Simulation summary

Compound  Symmetry  Theory  DOS within ~0.4 eV of EF [states/eV per atom]
Pt3TaCa2Ge4  P-4m2, no. 115  WC  0.419